* Ta₆Ru₅Rh intermetallic, (100) slab, ~12 Å slab cut parallel to the {110} planes of the tetragonal parent structure: DFT (PBEsol) electron work function 4.58 eV